DFT results

When the (100) surface of Ba2SeTe (#59) (11.9 Å thick) is calculated with TASK, the calculated E_g^dir is 2.765 eV.